{"formula": "Pd2Au3Sn2", "sg": "C2/m", "case": "(100) surface, 9.2 Å film", "xc": "vdW-DF3-opt2", "remark": "doubtful", "density of states within about 0.2 eV of the Fermi energy [states/eV per atom]": 0.290}